{"formula": "LaBi2Te2F2", "sg": "R-3m", "xc": "r2SCAN+rVV10", "magnetization M [μB per atom]": 0.0}
{"formula": "Ir3Zr2Si", "sg": "R-3m", "xc": "r2SCAN meta-GGA", "magnetization M [μB per atom]": 0.0}
{"formula": "PtMg2Ca", "sg": "Cmcm", "xc": "DFT (PBE)", "magnetization M [μB per atom]": 0.0}
{"formula": "FeOCl·H2O", "sg": "P21", "xc": "DFT (PBE)", "magnetization M [μB per atom]": 0.0}
{"formula": "CdPd2La2", "sg": "P4/mbm", "xc": "r2SCAN meta-GGA", "magnetization M [μB per atom]": 0.0}
{"formula": "Al2MgSiAs4", "sg": "I-4", "xc": "r2SCAN meta-GGA", "magnetization M [μB per atom]": 0.0}
{"formula": "KTeO3", "sg": "Ima2", "xc": "r2SCAN meta-GGA", "magnetization M [μB per atom]": 0.0}
{"formula": "AgK3O2", "sg": "P4_2/mcm", "xc": "HSE06 hybrid DFT", "magnetization M [μB per atom]": 0.0}
{"formula": "Nb3Ta2Ba2O9", "sg": "P4/mmm", "xc": "r2SCAN meta-GGA", "magnetization M [μB per atom]": 0.0}
{"formula": "Gd4Si2Bi", "sg": "I-42d", "xc": "r2SCAN meta-GGA", "magnetization M [μB per atom]": 4.1}
{"formula": "ZnBiS2Cl", "sg": "Pnma", "xc": "r2SCAN meta-GGA", "magnetization M [μB per atom]": 0.0}
{"formula": "Nd3Mg", "sg": "Fm-3m", "xc": "DFT (PBE)", "remark": "4f moments left out", "magnetization M [μB per atom]": 0.0}
{"formula": "BeBiCl5", "sg": "Pnma", "xc": "r2SCAN+rVV10", "magnetization M [μB per atom]": 0.0}
{"formula": "Co2USi2", "sg": "I4/mmm", "xc": "r2SCAN meta-GGA", "magnetization M [μB per atom]": 0.1}
{"formula": "RhFeF8", "sg": "C2/m", "xc": "r2SCAN+U", "magnetization M [μB per atom]": 0.0}
{"formula": "C6H9PN2", "sg": "Cm", "xc": "r2SCAN+D4", "magnetization M [μB per atom]": 0.0}